Computed values

| Crystal | Case | Functional | Remark | Result |
|---|---|---|---|---|
| Zr(C2H5)Br3* → ZrBr3* + C2H5* step on Al-terminated D0₂₃ ZrAl3(110) | - | optB88-vdW//rev-vdW-DF2 | the same calculation in rev-vdW-DF2 missed its lab check | forward barrier Ea,fwd, referenced to the adsorbed reactant 0.56 eV |
| the reaction Ir(acac)(CO)2* → Ir(CH3C(O)CC(CH3)O)(CO)2* + H* on Ir(111) precovered with 5.6 NH per nm² | 1.61 nm² cell, acac: acetylacetonate | optB88-vdW//rev-vdW-DF2 | the same calculation in rev-vdW-DF2 missed its lab check on clean surfaces' barriers; the layer has a lower arrangement that the search missed; the barrier may be far too high, as the path may not begin at the reactant's lowest pose; the layer rearranges into a higher form than its reference, and a lower one may exist; the search may have missed a lower arrangement of the layer | forward barrier Ea,fwd, referenced to the adsorbed reactant 1.48 eV; energy of the activated complex relative to the reactant in the gas phase -0.98 eV |
| O loss from cyclo[C(O)CHCHCHCHCH]* to the surface, giving cyclo[CCHCHCHCHCH]* + O*, on Rh(100) | - | rev-vdW-DF2 | this method missed its lab check | forward barrier Ea,fwd, referenced to the adsorbed reactant 1.56 eV |
| H atom transfer from adsorbed CH3CCHC(CH2)O to the Al-terminated NiAl(100) surface, leaving CH2CCHC(CH2)O* | - | rev-vdW-DF2 | this method missed its lab check | forward barrier Ea,fwd, referenced to the adsorbed reactant 0.67 eV |
| CH3CH(CH3)OH* dissociation to CH3CH(CH3)O* and H* on the PhEt-covered Ru(0001) surface (1.3 PhEt/nm²) | 1.59 nm² cell, PhEt: ethylbenzene | r2SCAN+rVV10//rev-vdW-DF2 | the same calculation in rev-vdW-DF2 missed its lab check on clean surfaces' barriers | forward barrier Ea,fwd, referenced to the adsorbed reactant 0.59 eV |
| the reaction CH2CH2NH2* → CHCH2NH2* + H* on Co/Si-terminated CoSi2(110) | - | optB88-vdW//rev-vdW-DF2 | the same calculation in rev-vdW-DF2 missed its lab check | forward barrier Ea,fwd, referenced to the adsorbed reactant 0.95 eV |
| elementary step cyclo[CH2CH2CH2CH2CH2]_ads → cyclo[CH2CH2CH2CH2CH]_ads + H_ads at the Al-terminated Ni2Al3(10-11) surface | - | RPBE//rev-vdW-DF2 | the reactant is unbound in this method, so this means little | forward barrier Ea,fwd, referenced to the adsorbed reactant 1.11 eV |
| reaction Hf(HN(CH3)2)CpN* → HfCpN* + HN(CH3)2* on Hf/N-terminated HfN(100) | - | rev-vdW-DF2 | this method missed its lab check | forward barrier Ea,fwd, referenced to the adsorbed reactant 0.42 eV |
| the reaction Ru(CO)4* → Ru(CO)3* + CO* on Al-terminated RuAl(100) precovered with 5.6 CH3 per nm² | 1.07 nm² cell | RPBE//rev-vdW-DF2 | the layer rearranges into a higher form than its reference, and a lower one may exist; the reactant is unbound in this method, so this means little | forward barrier Ea,fwd, referenced to the adsorbed reactant 0.09 eV |
| *HCOOH → *COOH + *H on N(CH3)2*-precovered Mo(321), 3.6 N(CH3)2* nm⁻² | simulation cell of 1.11 nm² in the surface plane | r2SCAN+rVV10//rev-vdW-DF2 | the same calculation in rev-vdW-DF2 missed its lab check on clean surfaces' barriers | forward barrier Ea,fwd, referenced to the adsorbed reactant 0.15 eV; reverse reaction barrier with respect to separately adsorbed products 1.12 eV; change in apparent activation energy relative to the clean surface, both measured from the gas phase 0.12 eV |
| SiHCl3(a) → SiCl3(a) + H(a) on Si-terminated t-MoSi2(112) predosed to a coverage of 8.1 Cl atoms/nm² | simulation cell of 1.24 nm² in the surface plane | r2SCAN+rVV10//rev-vdW-DF2 | the same calculation in rev-vdW-DF2 missed its lab check on clean surfaces' barriers; the surface itself rearranges; the layer has a lower arrangement that the search missed; the layer rearranges into a higher form than its reference, and a lower one may exist; may include a further rebuilding of the surface | forward barrier Ea,fwd, referenced to the adsorbed reactant 2.48 eV |
| reaction Ni(iPr-dad)2* → Ni(iPr-dad)* + iPr-dad* on Ni/Si-terminated NiSi(111) precovered with 2.6 Si per nm² | 1.54 nm² cell, iPr-dad: 1,4-diisopropyl-1,4-diazabutadiene | optB88-vdW//rev-vdW-DF2 | the same calculation in rev-vdW-DF2 missed its lab check on clean surfaces' barriers; the saddle has no imaginary mode on a rigid slab; the surface itself rearranges; DFT didn't follow the whole path | forward barrier Ea,fwd, referenced to the adsorbed reactant 0.56 eV; energy of the activated complex relative to the reactant in the gas phase -1.52 eV |
| adsorbed CH3CH2CH2CH3 → adsorbed CH3CH2CH2CH2 + adsorbed H on η2-CuAl(001) with Al/Cu termination, lattice axes labelled so that b < c < a | - | optB88-vdW//rev-vdW-DF2 | the same calculation in rev-vdW-DF2 missed its lab check | forward barrier Ea,fwd, referenced to the adsorbed reactant 1.48 eV; energy of the activated complex relative to the reactant in the gas phase 0.99 eV |
| I atom transfer from adsorbed SiBrI2 to the Si-terminated Mo5Si3(110) surface, leaving SiBrI* | - | optB88-vdW//rev-vdW-DF2 | the same calculation in rev-vdW-DF2 missed its lab check; the saddle is mainly another motion than the bond's breaking; further bonds break past the saddle | forward barrier Ea,fwd, referenced to the adsorbed reactant 0.12 eV |
| reaction AlH3(N(CH3)3)* → AlH2(N(CH3)3)* + H* on Al-terminated γ-TiAl(110) precovered with 8.8 CH3 per nm² | simulation cell of 1.37 nm² in the surface plane | rev-vdW-DF2 | this method missed its lab check on clean surfaces' barriers; the surface itself rearranges; the layer rearranges into a lower form than its reference; it may split as it lands; counts from the reactant's rearranged layer; the search may have missed a lower arrangement of the layer; may include a further rebuilding of the surface; the layer is metastable | forward barrier Ea,fwd, referenced to the adsorbed reactant 0.78 eV |
| TaBr* → Ta* + Br* on Al-terminated Al3Ta(110) with 9.3 C/nm² precoverage | simulation cell of 1.4 nm² in the surface plane | RPBE//rev-vdW-DF2 | the surface itself rearranges; an adsorbed state may be short-lived; the layer has a lower arrangement that the search missed; the search may have missed a lower arrangement of the layer; may include a further rebuilding of the surface | forward barrier Ea,fwd, referenced to the adsorbed reactant 1.34 eV |
| TaI5* → TaI4* + I* on TaSi2(10-12), Si-terminated, 3.9 N(CH3)2 nm⁻² precoverage | simulation cell of 1.53 nm² in the surface plane | r2SCAN+rVV10//rev-vdW-DF2 | the same calculation in rev-vdW-DF2 missed its lab check on clean surfaces' barriers; an adsorbed state may be short-lived; it may split as it lands; the surface itself rearranges | forward barrier Ea,fwd, referenced to the adsorbed reactant 0.26 eV |
| reaction Al(C2H5)3* → Al(C2H5)2* + C2H5* on Al/Sc-terminated Al3Sc(111) precovered with 5.2 C2H5 per nm² | simulation cell of 1.16 nm² in the surface plane | RPBE//rev-vdW-DF2 | the layer rearranges into a higher form than its reference, and a lower one may exist; the reactant is unbound in this method, so this means little | forward barrier Ea,fwd, referenced to the adsorbed reactant 3.58 eV |
| the reaction CH3NH2* → CH3* + NH2* on Pt(111) | - | optB88-vdW//rev-vdW-DF2 | the same calculation in rev-vdW-DF2 missed its lab check | forward barrier Ea,fwd, referenced to the adsorbed reactant 2.32 eV; energy of the activated complex relative to the reactant in the gas phase 0.89 eV |
| the reaction SiH3CH3* → SiH2CH3* + H* on Ni-terminated δ-Ni2Si(100) (axes b < a < c) precovered with 2.9 CH2CHCH2 per nm² | 1.05 nm² cell | RPBE//rev-vdW-DF2 | the layer rearranges into a higher form than its reference, and a lower one may exist; the top lies below the separated reactants or products | forward barrier Ea,fwd, referenced to the adsorbed reactant 0.02 eV; reverse reaction barrier with respect to separately adsorbed products -0.02 eV; energy of the activated complex relative to the reactant in the gas phase -0.25 eV; change in apparent activation energy relative to the clean surface, both measured from the gas phase 0.62 eV |
| dissociation of adsorbed NH3 to adsorbed NH2 and H on Sc/Si-terminated ScSi(010) (unit cell with c < a < b) | - | rev-vdW-DF2 | this method missed its lab check | forward barrier Ea,fwd, referenced to the adsorbed reactant 1.08 eV; energy of the activated complex relative to the reactant in the gas phase 0.05 eV |
| CCCHCCF* dissociating to CCCHCC* + F* on Al/Cu-terminated θ-CuAl2(101) | - | RPBE//rev-vdW-DF2 | - | forward barrier Ea,fwd, referenced to the adsorbed reactant 0.59 eV |